Calculated properties

DFT (r2SCAN) predicts that rhombohedral Al2(CN2)3 (space group R-3c) has a calculated E_gap of 3.41 eV.